Computed values

the surface step CCHCHCHCHC(ads) → CHCHCHC(ads) + CHC(ads) on CsCl-structured RuSi(110) with mixed Ru/Si termination was studied in rev-vdW-DF2 (remark: not checked against measurements), where its reaction energy (each species adsorbed separately) equals 0.80 eV.
the dissociation of adsorbed Si2H6 into adsorbed SiH3SiH2 and H on F-precovered Mo(110) (7.1 F atoms per nm²) (1.12 nm² cell) was studied in optB88-vdW//rev-vdW-DF2 (remark: not checked against measurements; the layer rearranges into a higher form than its reference, and a lower one may exist; an adsorbate has partly split; an adsorbed state may be short-lived; it may split as it lands), where its reaction energy (each species adsorbed separately) equals -1.02 eV.
aqueous [MoO(HO2)(O2)2(H2O)]⁻ (roughly pentagonal bipyramidal, singlet, ligand bound by 5 O, protonated at O; ligand, in any protonation state: peroxide) was studied in B3LYP-D4/C-PCM with no outer waters, where its O-H bond length of the most positive H equals 0.970 Å, its zero-point energy equals 145.9 kJ/mol and its coordination number of Mo equals 7.
Within HSE06 on r2SCAN geometries, an O atom (bonded to 2 In and 2 Zn; 3.67 Å from the defect) at interstitial H (charge -1; as a hydroxyl; nearest metals Ga at 2.3 Å, Zn at 2.5 Å, Zn at 2.6 Å, In at 3.0 Å and Zn at 3.1 Å) in InGaZnO4 (amorphous, quench rate = 3 K/ps) (remark: such values missed their lab check; a learned potential made the glass; it may ionize in a larger cell; metals trap two of the electrons, and in HSE06 such forms are almost never as stable as charge +1) is found to have a quadrupole coupling C_Q of ¹⁷O of -2.38 MHz.
oxygen vacancy near the GeO2/Ge(001) interface (0.6 Å into the amorphous GeO2 from interface 1, total charge 0, reaction: Ge-Ge + HF → Ge-F + H-Ge) was studied in r2SCAN+rVV10 + transition-state theory with a kT/h prefactor (remark: one path at one site in one model; the bonds that change differ from those named; may include a change elsewhere in the stack; the products have a lower arrangement; not checked against measurements), where its log10 of the zero-point-corrected reverse rate per second (at 125 °C) equals -7.8 and its log10 of the zero-point-corrected reverse rate per second (at 400 °C) equals 0.9.
Within r2SCAN+rVV10, the reaction Hf(OtBu)4 → C16H35HfO4* + H* (by C-H scission; Hf(OtBu)4 = tetrakis(tert-butoxo)hafnium) at a full inhibitor layer of bis(dimethylamino)dimethylsilane (bound by SiMe2(NMe2)2 → SiC4H12N* + C2H6N*; 1.3 per nm²) on pristine W(110) (1.48 nm² cell) (remark: the inhibitors move aside, over an unknown barrier) is found to have a Bader charge of the reacting W atom at the transition state of 0.09 e, a Bader charge of the reacting C atom at the transition state of -0.25 e and a Bader charge of the reacting H atom at the transition state of -0.17 e.
Within CCSD(T)//ωB97X-D3(BJ), the gas-phase dissociative ionization e⁻ + PbMe2 → PbMe⁺ + CH3 + 2 e⁻ (remark: not checked against measurements) is found to have a thermochemical threshold energy at 0 K of 8.64 eV.
N_i in the W(110)/a-SiO2/W(110) stack with 1.8 excess O per nm² (1.3 Å from the electrode's outer plane at interface 1, 8.8×10¹³ per cm²) was studied in DFT-HSE06 (remark: one site in one model; not checked against measurements), where its formation energy at the electrode's Fermi level (against N2 molecules) equals -1.56 eV.
wurtzite ZnO with Mg on 33.3% of the cation sites ((0001) film at -2% biaxial strain, one quasi-random Zn32Mg16O48 cell, uniform polarization reversal through the layered hexagonal structure) was studied in DFT (LDA) (remark: not checked against measurements), where its switching barrier equals 328.1 meV per formula unit and its energy of the reversed state relative to the start, with the dopants left in place equals -0.1 meV per formula unit.
Within DFT-r2SCAN, an O atom (bonded to 1 In and 3 Zn at 1.95 to 2.28 Å) in amorphous In-Zn oxide (In:Zn = 1:3) (defect-free, quenched sample 4) (remark: such values missed their lab check; a learned potential made the glass) is found to have a quadrupole coupling C_Q of ¹⁷O of 3.26 MHz and a field-gradient asymmetry η of 0.79.
the electron-induced ion-pair dissociation of gaseous WOF4(AsH3) into AsH3⁺ and WOF4⁻ was studied in ωB97M-V//ωB97X-D3(BJ) (remark: not checked against measurements), where its thermochemical threshold energy at 0 K equals 7.57 eV.
C on O's site next to interstitial H in alpha-quartz SiO2 (P3221) (net spin 0 μB at charge +1 and 1 μB at charge 0) was studied in DFT-HSE06 (remark: such values missed their lab check), where its relaxation energy (charge +1, from the geometry of charge 0) equals 1.04 eV, its Huang Rhys factor (charge +1, from the geometry of charge 0) equals 19, its effective phonon energy (charge +1, along the +1/0 configuration coordinate) equals 43 meV, its relaxation energy (charge 0, from the geometry of charge +1) equals 1.13 eV, its Huang Rhys factor (charge 0, from the geometry of charge +1) equals 20 and its effective phonon energy (charge 0, along the +1/0 configuration coordinate) equals 47 meV.
an isolated S⁰–Xe⁰ atom pair (lowest electronic state found, spin-unrestricted) was studied in scalar-relativistic r2SCAN, where its net number of unpaired spins (1.3 Å apart) equals 0.00, its net number of unpaired spins (1.4 Å apart) equals 0.00, its net number of unpaired spins (1.5 Å apart) equals 0.00, its net number of unpaired spins (1.6 Å apart) equals 0.00, its net number of unpaired spins (1.8 Å apart) equals 0.00 and its net number of unpaired spins (2 Å apart) equals 0.00.
Within B2GP-PLYP-D3(BJ)//ωB97X-D3(BJ), the gas-phase ion-pair formation e⁻ + PtI2 → PtI⁺ + I⁻ + e⁻ (remark: not checked against measurements) is found to have a thermochemical threshold energy at 0 K of 8.49 eV.
Si–N bond rupture upon HCl attack on the silicon nitride model compound Si(NH2)3-N(SiH3)2 in aqueous media (3 further explicit waters, etchant at 1 mol/L, its parts already together, direct path with no adduct) was studied in ωB97M-V/SMD//B3LYP-D4 (remark: this method missed its lab check; probably overstates the barrier, as another protonated group would leave first; ωB97M-V's Si-N barriers are far below those from measured etch rates), where its gas-phase electronic part of the Gibbs energy barrier at 25 °C equals 122.9 kJ/mol, its continuum solvation part of the Gibbs energy barrier at 25 °C equals 73.9 kJ/mol, its zero-point part of the Gibbs energy barrier at 25 °C equals -26.1 kJ/mol, its thermal enthalpy part of the Gibbs energy barrier at 25 °C equals 5.3 kJ/mol and its entropic (-TΔS) part of the Gibbs energy barrier at 25 °C equals -11.1 kJ/mol.
Within r2SCAN+rVV10, an O atom (in C2H5O; bonded to C, and to 2 Hf of the surface) of reacted EtOH (split into C2H5O (on Hf) and H (on O)) on bare (001) surface of monoclinic HfO2 (coverage 0.95 per nm²) (remark: the surface is metastable, as it has a lower form; other products may be lower) is found to have a bond length O-C of 1.44 Å, a shortest bond length O-Hf (to the surface) of 2.06 Å, a longest bond length O-Hf (to the surface) of 2.20 Å and a height above the adsorbate-free surface's top heavy atom of 0.1 Å.
a substrate-free ZrO2 film 6 cation layers thick, cut parallel to the (100) plane of the antipolar Pbca crystal (indexed on a 10.1 × 5.3 × 5.1 Å cell, with 1 × (O replaced by 2 Cl) on each face per 27 Å² cell) was studied in r2SCAN+rVV10 (remark: not checked against measurements; the k-mesh can miss a band edge), where its ionisation energy (mean of both faces) equals 7.82 eV, its electron affinity (mean of both faces) equals 4.69 eV and its calculated band gap (counting any surface states) equals 3.1 eV.
Within DFT-HSE06, Nb5GaSn2 (I4/mcm) (r2SCAN structure) is found to have a product ρλ of resistivity and mean free path (constant mean free path, along a) of 29.1 ×10⁻¹⁶ Ω m², a product ρλ of resistivity and mean free path (constant mean free path, along c) of 15.4 ×10⁻¹⁶ Ω m² and a product ρλ of resistivity and mean free path (constant mean free path, from the conductivity's mean over directions) of 22.5 ×10⁻¹⁶ Ω m².
Within ωB97M-V//ωB97X-D3(BJ), the gas-phase dissociation CH2=CF⁻ → C2HF⁻ + H (parent molecule: 1-fluorovinyl radical) (remark: not checked against measurements) is found to have a dissociation energy at 0 K of 4.00 eV.
Within RPBE-D3//r2SCAN+rVV10, H2S on InP(100)(2×2) terminated by P dimers carrying one H per dimer (coverage 0.72 per nm², intact) (remark: not checked against measurements) is found to have an adsorption energy (negative if bound) of -0.36 eV.
perovskite-type SrTiO3 co-doped on the Sr sublattice with 1 La and 1 Na per 4 formula units (lowest arrangement found, stress-free, space group P1) was studied in r2SCAN+rVV10 (remark: not checked against measurements; its symmetry isn't settled), where its mean bond length of Ti equals 1.949 Å, its shortest bond of Ti equals 1.904 Å, its effective coordination number of Ti equals 5.9, its largest displacement of Ti from its ideal site equals 0.07 Å and its largest displacement of O from its ideal site equals 0.30 Å.
The reaction Si-CH3 + H2S → Si-SH + CH4 of one molecule with one Si-CH3 bond in amorphous organosilicate dielectric (SiCOH) averaging 0.67 methyl groups per silicon atom (simulated as Si27C18O45H54) (at one 1.85 Å bond picked as typical, with the attacked Si bonded to 3 O and 1 C, and the leaving C to 3 H and 1 Si at angles of 108°, 112° and 113° to the bond) was studied in rev-vdW-DF2 on r2SCAN+rVV10 geometries (remark: not checked against measurements; the glass is a bond-switching model), where its energy of the molecule beside the bond before it reacts (relative to the free gas and the empty glass) equals -0.26 eV.
Within DFT-r2SCAN, an O atom (bonded to 2 In and 2 Zn; 3.26 Å from the defect) at interstitial H (charge -1; as H on metal; nearest metals Ga at 1.9 Å, In at 2.0 Å, Zn at 2.5 Å, In at 3.0 Å and In at 3.1 Å) in amorphous In-Ga-Zn oxide (In:Ga:Zn = 2:1:1) (remark: not checked against measurements; a learned potential made the glass; usually not the lowest form at this charge; without the cell's charged background, about 0.2 eV higher per unit of positive charge; with the core hole its sign may differ) is found to have an initial-state O 1s binding-energy shift (relative to its element's mean in the defect-free film) of 0.59 eV and an initial-state O 1s binding-energy shift (relative to the same atom without the defect) of -0.09 eV.
Within DFT-r2SCAN, BAs (F-43m) (in shear on (111) along [-1-12], other stresses relaxed) is found to have a distance between the B-As neighbours that the load stretches most (at 17.5% shear strain) of 2.123 Å, a distance between the B-As neighbours that the load stretches most (at 21% shear strain) of 2.151 Å, a distance between the B-As neighbours that the load stretches most (at 24.5% shear strain) of 2.194 Å, a distance between the B-As neighbours that the load stretches most (at 25.8% shear strain) of 2.219 Å, a distance between the B-As neighbours that the load stretches most (at 28% shear strain) of 2.263 Å and a distance between the B-As neighbours that the load stretches most (at 31.5% shear strain) of 2.395 Å.
the Σ97 (978)[11-2] symmetric tilt grain boundary in bcc Ta was studied in DFT-PBEsol (remark: not checked against measurements; may depend on the cell's size), where its work of separation equals 4.55 J/m².
Within r2SCAN on r2SCAN+rVV10 geometries, a surface Ru atom (bonded to H and 9 Ru; 1.2 Å below the adsorbate-free surface's top heavy atom; one of 2 alike) beside intact adsorbed HfCp(NMe2)3 on Ru(0001)-(2×2) with 0.25 ML of O in hcp sites (coverage 0.99 per nm²) is found to have a Bader charge of Ru (ground state) of 0.01 e and a Bader charge of Ru (with the core hole, counting its charge) of -0.27 e.
Within HSE06 + Boltzmann transport with a constant relaxation time, ZrCu2P2 (P-3m1) (r2SCAN structure) (remark: the same calculation in r2SCAN missed its lab check on Hall coefficients for a constant mean free path; the mean Hall coefficient's sign depends on the scattering that is assumed) is found to have an ordinary weak-field Hall coefficient at 295 K (negative if electron-like) (field along a) of -4.37 ×10⁻¹⁰ m³/C, an ordinary weak-field Hall coefficient at 295 K (negative if electron-like) (field along c) of 29.3 ×10⁻¹⁰ m³/C and an ordinary weak-field Hall coefficient at 295 K (negative if electron-like) (averaged over directions) of 6.87 ×10⁻¹⁰ m³/C.
Within r2SCAN+rVV10, the reaction H* + H* → H2(g) (recombinative desorption) at the two atoms of one dimer (Si-H and C-H) on hydrogen-terminated Si(001)-2×1 surface (2.36 nm² cell) is found to have a zero-point correction to the activation barrier of -0.15 eV and a zero-point correction to the reaction energy (to the separated products) of -0.24 eV.
Within r2SCAN + a Boltzmann size-effect model, MgNiGe (Pnma) ((110) top surface, current in that plane and perpendicular to [001], single crystal with fully diffuse surfaces) (remark: not checked against measurements; its bulk resistivity comes from a calculation that missed its lab check) is found to have a thin-film resistivity at 295 K (5 nm thick) of 47.3 μΩ cm, a thin-film resistivity at 295 K (10 nm thick) of 36.8 μΩ cm and a thin-film resistivity at 295 K (20 nm thick) of 31.1 μΩ cm.
the second intermediate in the aqueous cleavage of the Al-O bond of Al(OH)2(H2O)-OAl(OH)2(H2O) (a cluster model of Al2O3) by oxalic acid (3 further explicit waters, etchant at 1 mol/L, a path on which the metal first binds the new group; at this point: with the bond whole and a new group other than water on the metal) was studied in B3LYP-D4/C-PCM, where its Al-O distance (bond to the leaving group) equals 1.857 Å.
The band of the antisymmetric deformation of CH3 bonded to C (mixed with the antisymmetric deformation of CH3 bonded to N; scissor of CH2 bonded to C and N; 5 modes per cell) at the reacting site after the step N-H* + Hf(NEtMe)4 → N-Hf(NEtMe)3* + HNEtMe on AlN(10-10), with one NH2 on each top Al and one H on each top N (0.9 nm² cell) was studied in rev-vdW-DF2 (remark: the product may have lower forms), where its harmonic wavenumber (intensity-weighted mean) equals 1428 cm-1.
Within CCSD(T)//ωB97X-D3(BJ), the gas-phase dissociative ionization e⁻ + CrMe → Cr + CH3⁺ + 2 e⁻ (remark: not checked against measurements) is found to have a thermochemical threshold energy at 0 K of 11.79 eV.